First-principles data

CrRh₂Se₄ (space group No. 12), spins up-up-down by PBEsol → mean nearest-neighbour distance 2.469 Å
beta-tin (space group No. 141), +4.5% shear strain between [110] and [001] by r2SCAN → mean nearest-neighbour distance 3.032 Å, minimum first-shell coordination distance d_min of Sn 3.032 Å, maximum first-shell Sn–neighbour separation r_max 3.216 Å
Nb₅Mn₄Ru (space group No. 123), +3% biaxial strain in the (001) plane, other dimensions held by r2SCAN → mean nearest-neighbour distance 2.695 Å, minimum first-shell coordination distance d_min of Mn 2.672 Å, maximum first-shell Mn–neighbour separation r_max 2.731 Å
Ca₂Ir₄ZnSi₃ (space group No. 115), on the lattice of Ca2Ir4ZnGe3 by r2SCAN → mean nearest-neighbour distance 2.602 Å, mean first-shell distance at the Si site 2.462 Å
HfZr₂VN₄ (space group No. 8), +1.5% uniaxial strain along [100], other dimensions held by PBEsol → mean nearest-neighbour distance 2.204 Å, minimum first-shell coordination distance d_min of N 2.128 Å, maximum first-shell N–neighbour separation r_max 2.316 Å
Pd₂NiIn (space group No. 123), on the lattice of Pd2AuIn by r2SCAN → mean nearest-neighbour distance 2.837 Å, average distance from the Ni site to its 12 nearest neighbors 2.866 Å
Tl₂CdSiS₄ (space group No. 121), on the lattice of Tl2CdGeS4 by r2SCAN → mean nearest-neighbour distance 2.481 Å, average distance from the Si site to its 4 nearest neighbors 2.151 Å
Ti₄Ru₅Al (space group No. 123), +2.4% uniaxial strain along [100], other dimensions held by r2SCAN → mean nearest-neighbour distance 2.644 Å, minimum first-shell coordination distance d_min of Ru 2.621 Å, maximum first-shell Ru–neighbour separation r_max 2.717 Å
Sr₂LuInTe₄ (space group No. 10), on the lattice of Sr2LaInTe4 by r2SCAN → mean nearest-neighbour distance 3.228 Å, average distance from the Lu site to its 6 nearest neighbors 3.162 Å
Y₃NbO₇ (space group No. 62), on the lattice of La3NbO7 by r2SCAN → mean nearest-neighbour distance 2.124 Å, mean first-shell distance at the Y site 2.468 Å
BaCaTaNbO6 (space group F-43m), on the lattice of BaSrTaNbO6 by r2SCAN → mean nearest-neighbour distance 2.192 Å, average distance from the Ca site to its 12 nearest neighbors 2.877 Å
Ba2CdAs2 (space group Ibam), +1.5% shear strain between [001] and [010] by HSE06 → mean nearest-neighbour distance 2.995 Å, minimum first-shell coordination distance d_min of Cd 2.756 Å, maximum first-shell Cd–neighbour separation r_max 2.771 Å
Hg₄SnS₄Te (space group No. 160), on the lattice of Pb4SnS4Te by PBEsol → mean nearest-neighbour distance 2.625 Å, average distance from the Hg site to its 6 nearest neighbors 3.114 Å
Co2Pt3Ni2 (space group I4mm), +2.4% uniaxial strain along [110], other dimensions held by r2SCAN → mean nearest-neighbour distance 2.551 Å, maximum first-shell Co–neighbour separation r_max 2.701 Å
Yb2Eu2Bi2O (space group I4/mmm), +4.5% biaxial strain in the (001) plane, other dimensions held by PBEsol → mean nearest-neighbour distance 2.739 Å, minimum first-shell coordination distance d_min of Bi 3.308 Å, maximum first-shell Bi–neighbour separation r_max 3.466 Å
VZn₂ (space group No. 12), on the lattice of VAu2 by r2SCAN → mean nearest-neighbour distance 2.797 Å, average distance from the Zn site to its 12 nearest neighbors 2.840 Å
Mg₄Zn₂S₃Te₃ (space group No. 156), on the lattice of Cd4Zn2S3Te3 by PBEsol → mean nearest-neighbour distance 2.502 Å, average distance from the Mg site to its 4 nearest neighbors 2.633 Å
CrSn2 (space group P6222), +1.5% biaxial strain in the (0001) plane, other dimensions held by PBEsol → mean nearest-neighbour distance 2.898 Å, minimum first-shell coordination distance d_min of Sn 2.898 Å, maximum first-shell Sn–neighbour separation r_max 3.167 Å
ZrOI2 (space group R3m), on the lattice of ThOI2 by rev-vdW-DF2 → mean nearest-neighbour distance 2.741 Å, average distance from the Zr site to its 3 nearest neighbors 2.329 Å
Ge2SnSe2Te2 (space group C2/m), on the lattice of Ge2PtSe2Te2 by rev-vdW-DF2 → mean nearest-neighbour distance 2.629 Å, average distance from the Sn site to its 6 nearest neighbors 2.918 Å
η-AuSn₄ (space group No. 68), +5.4% shear strain between [001] and [100] by r2SCAN → mean nearest-neighbour distance 2.879 Å, minimum first-shell coordination distance d_min of Sn 2.856 Å, maximum first-shell Sn–neighbour separation r_max 3.114 Å
Au5Cd (space group P-62m) by r2SCAN → mean nearest-neighbour distance 2.915 Å, lattice parameter a 5.056 Å, unit-cell parameter c 4.857 Å, average distance from the Cd site to its 12 nearest neighbors 2.940 Å
Zr₂SnSSe₅ (space group No. 8), +1.6% biaxial strain in the (001) plane, other dimensions held by r2SCAN+D3(BJ) → mean nearest-neighbour distance 2.642 Å, minimum first-shell coordination distance d_min of S 2.539 Å, maximum first-shell S–neighbour separation r_max 2.693 Å
silver aluminium selenide (AgAlSe₂) (space group No. 40), on the lattice of AgGaSe2 by r2SCAN → mean nearest-neighbour distance 2.431 Å, average distance from the Al site to its 4 nearest neighbors 2.454 Å
NbAg2 (space group P6/mmm), +2.25% shear strain between [0001] and [1-100] by r2SCAN → mean nearest-neighbour distance 2.700 Å, minimum first-shell coordination distance d_min of Ag 2.700 Å, maximum first-shell Ag–neighbour separation r_max 3.053 Å
ZrFeSi (space group P4/nmm), on the lattice of LuFeSi by r2SCAN → mean nearest-neighbour distance 2.487 Å, average distance from the Zr site to its 10 nearest neighbors 2.864 Å
Cd₄Sn₂S₃Te₃ (space group No. 156), on the lattice of Pb4Sn2S3Te3 by r2SCAN → mean nearest-neighbour distance 2.757 Å, average distance from the Cd site to its 6 nearest neighbors 3.127 Å
W₂Mo₂CrC₅ (space group No. 38), -4.5% biaxial strain in the (001) plane, other dimensions held by r2SCAN → mean nearest-neighbour distance 2.088 Å, minimum first-shell coordination distance d_min of C 2.024 Å, maximum first-shell C–neighbour separation r_max 2.143 Å
Cd₅MgTe₅S (space group No. 8), on the lattice of Ca5MgTe5S by r2SCAN → mean nearest-neighbour distance 2.738 Å, average distance from the Cd site to its 6 nearest neighbors 3.180 Å
PtPd₂Al (space group No. 69), +2% uniaxial strain along [100], other dimensions held by r2SCAN → mean nearest-neighbour distance 2.574 Å, minimum first-shell coordination distance d_min of Pd 2.530 Å, maximum first-shell Pd–neighbour separation r_max 3.075 Å
rhombohedral indium(III) oxide, -4.5% uniaxial strain along [1-100], other dimensions held by HSE06 → mean nearest-neighbour distance 2.086 Å, minimum first-shell coordination distance d_min of In 2.085 Å, maximum first-shell In–neighbour separation r_max 2.241 Å
discandium carbide (Sc₂C) (space group No. 164), -2.25% biaxial strain in the (0001) plane, other dimensions held by r2SCAN → mean nearest-neighbour distance 2.251 Å, minimum first-shell coordination distance d_min of Sc 2.251 Å, maximum first-shell Sc–neighbour separation r_max 2.251 Å